Computed values

PBEsol run on hydroxylated α-cristobalite SiO2(101) (single silanols, 4.9 OH/nm²), band of the O-H stretch of OH bonded to Hf (the 2nd highest in wavenumber of 3 such; one mode per cell) at the reacting site after the step O-Hf(NEtMe)(OH)2* + H2O → O-Hf(OH)3* + HNEtMe (earlier: Hf(NEtMe)4 binds at O-H and loses NEtMe as HNEtMe, then H2O replaces the grafted group's NEtMe with OH, releasing HNEtMe (twice)), supercell cross-section 1.6 nm² (remark: such values missed their lab check in r2SCAN+rVV10; the product may have lower forms) finished: harmonic wavenumber = 3751 cm-1